Calculated properties

InP:Si (F-43m, [Si] = 1.2×10²¹ cm⁻³, 6.25% of the In sublattice), periodically repeated neutral impurity, at the pure host's r2SCAN+rVV10 lattice constants, SOC not included; TASK on r²SCAN geometries (remark: not checked against measurements); shift of the valence band edge on doping (aligned at the host's cores) -0.124 eV; spectral weight kept by the valence band edge 93 %; share of the valence band edge on Si 0.6 %; shift of the conduction band edge on doping (aligned at the host's cores) -0.241 eV; spectral weight kept by the conduction band edge 93 %; share of the conduction band edge on Si 4.4 %